Crystal & Symmetry & Case & Theory & Remark & Result \\
\hline
rutile GeO$_2$ & P4$_2$/mnm & tellurium at the oxygen position (Te$_{\mathrm{O}}$), substituted fraction x = 1/32 & HSE06 & - & substitution energy E$_{sub}$ 10.1 eV \\
As$_3$Pd$_4$Sr$_2$ & C2 & neutral boron at an interstitial site (B$_{\mathrm{i}}$), supercell size: 36 atoms, reference: pure elements & r2SCAN & - & energy of formation 0.8 eV \\
MgCuPI & Pmm2 & neutral P-on-Cu antisite, 32-atom cell, from the pure elements & LAK & doubtful: it includes the strain energy of another functional's geometry & energy of formation 0.1 eV \\
Co4PtNi8 & C2/m & - & EAM (force field) & - & frequency of the lowest Γ-point optical mode (negative values denote imaginary frequencies) 70.20 cm⁻¹ \\
AuBa$_2$BrO$_2$ & R-3m & - & SevenNet-l3i5 (machine-learned potential) & - & Hill-averaged shear modulus G$_H$ 11.19 GPa; modulus of elasticity (Hill average) 30.61 GPa; elastic tensor component C$_{11}$ 62.70 GPa; elastic tensor component C$_{12}$ 33.79 GPa; elastic tensor component C$_{13}$ 25.74 GPa; elastic tensor component C$_{33}$ 55.30 GPa \\
PtS$_6$Ta$_2$ & C2/m & - & rVV10 & - & frequency of the lowest Γ-point optical mode (negative values denote imaginary frequencies) 57.61 cm⁻¹ \\
ordered Al$_{0.5}$In$_{0.25}$Ga$_{0.25}$Te$_{0.5}$Se$_{0.5}$ & Pm & - & PET-MAD-S 1.6+D3(BJ) (machine-learned potential) & - & Hill-averaged shear modulus G$_H$ 16.35 GPa; modulus of elasticity (Hill average) 40.82 GPa; highest Gamma-point phonon wavenumber of the calculated cell 382.0 cm⁻¹; mixing energy relative to In$_3$GaTe$_2$Se$_2$ and Al$_3$GaTe$_2$Se$_2$ in the R3m structure -6.456 meV/atom; Poisson's ratio (Voigt–Reuss–Hill average) 0.248 \\
Ti4MoCo3 & P4/mmm & (110) surface, 4.3 Å film & PET-OMat-S (machine-learned potential) & - & surface formation energy 1.9 J m⁻² \\
Al$_2$NiRu$_2$ & I4mm & (110) surface, 6.2 Å slab & HSE12 & - & E$_{vac}$ − E$_F$ 4.9 eV \\
Co$_4$CuTi$_5$ & P4/mmm & (110) surface, 4.1 Å slab & r2SCAN & doubtful & net magnetic moment μ 0.1 μ_B/atom \\
Ga$_5$Rh$_3$ & P-1 & lead at the gallium position (Pb$_{\mathrm{Ga}}$) (site 3 of 5), substituted fraction x = 1/20 & PBEsol & - & substitution energy E$_{sub}$ 2.0 eV \\
TaMoN & P4/nmm & Sn substituting for Ta, 1 in 8 & HSE06 & - & density of states within about 0.4 eV of the Fermi energy 0.230 states/eV per atom \\
C$_2$GaZnZr$_4$ & P-6m2 & - & MS-B86bl & - & density of states within about 0.4 eV of the Fermi energy 0.562 states/eV per atom \\
Al$_6$Au$_2$Pd & Immm & (001) surface, 19.0 Å slab & optB86b-vdW & - & E$_{vac}$ − E$_F$ 4.7 eV \\
MgRhCo2C & P4/mmm & - & HISS & doubtful: the run may have ended in a false, metastable or unconverged electronic or spin state & density of states within about 0.4 eV of the Fermi energy 0.232 states/eV per atom; spin polarization near the Fermi level 2.35 %; largest atomic spin magnetic moment 1.833 μB \\
SbSe & C2/m & neutral antimony vacancy defect (v$_{\mathrm{Sb}}$), periodic cell with 36 atoms & r2SCAN+D3(BJ) & - & calculated energy gap between occupied and unoccupied states 0.000 eV \\
HfCo2Ga & Fm-3m & neutral Hf vacancy, 32-atom cell & HSE06 & doubtful & density of states within about 0.4 eV of the Fermi energy 0.457 states/eV per atom; spin polarization near the Fermi level -19.60 %; cell spin magnetic moment 20.71 μB; largest atomic spin magnetic moment 1.749 μB \\
Al$_4$Cu$_2$Ir$_2$Ru & I-4m2 & (100) surface, 4.0 Å slab & HSE06 & doubtful: it includes the strain energy of another functional's geometry & surface formation energy 0.9 J m⁻² \\
Au5BiS4 & P-1 & P substituting for S (2-fold site), 1 in 12 & r2SCAN & - & substitution energy E$_{sub}$ 0.7 eV \\
Cd$_2$Rb$_2$SSe$_2$ & C2/m & - & r2SCAN+D3(BJ)-ATM & doubtful & hole eff. mass (directional harmonic avg.) 0.747 m_0 \\
Cu$_5$Ru & C2/m & neutral ruthenium vacancy defect (v$_{\mathrm{Ru}}$), 30-atom simulation cell, Ru-rich chemical potentials & MACE-MPA-0 (machine-learned potential) & - & energy of formation 0.3 eV \\
H$_6$MnNa$_2$ & Fm-3m & - & SevenNet-0 (machine-learned potential) & - & ΔE$_f$ -0.1 eV/atom \\
PdTa$_2$ & P4/nmm & (100) surface, 8.2 Å slab & r2SCAN+D3(BJ)-ATM & - & density of states within about 0.2 eV of the Fermi energy 0.876 states/eV per atom \\
CrAsSe & P213 & - & MACE-MPA-0 (machine-learned potential) & without LO-TO splitting & top zone-centre optical mode 214 cm⁻¹ \\
S$_6$SeZn$_7$ & Cm & neutral sulfur interstitial (S$_{\mathrm{i}}$), supercell size: 28 atoms, reference: pure elements & PBEsol & - & energy of formation 2.1 eV \\
Ga$_2$SnY$_5$ & Fmmm & neutral tin vacancy defect (v$_{\mathrm{Sn}}$), periodic cell with 32 atoms & r2SCAN & - & mean radial displacement of the defect's first coordination shell (positive outward) 0.037 Å; largest host-atom relaxation distance 0.093 Å \\
AlNb$_2$TaV$_2$ & C2/m & - & PET-MAD-S 1.6 (machine-learned potential) & - & bulk elastic modulus 151 GPa \\
CoCu$_2$Pt$_2$ & R-3m & (10-11) surface, 4.6 Å slab & PBEsol & - & mean distance to the closest neighbouring atom 2.469 Å; film thickness t from the outermost nuclear positions 3.833 Å; shortest interatomic distance d$_{min}$ 2.410 Å \\
CoCu$_2$O$_2$S$_2$Sr$_2$ & I4/mmm & (100) surface, 7.6 Å slab & PBEsol & - & E$_{vac}$ − E$_F$ 3.9 eV \\
Ni$_2$Pd$_{13}$ & P-1 & (100) surface, 9.3 Å slab & MACE-MPA-0 (machine-learned potential) & - & surface formation energy 1.6 J m⁻² \\
Al$_4$Ga$_2$La & Cmmm & (100) surface, 6.3 Å slab & HSE06 & - & E$_{vac}$ − E$_F$ 4.0 eV \\
Ag$_2$GeS$_3$ & Cm & lead at the silver position (Pb$_{\mathrm{Ag}}$), substituted fraction x = 1/12 & PBEsol & - & substitution energy E$_{sub}$ 0.3 eV \\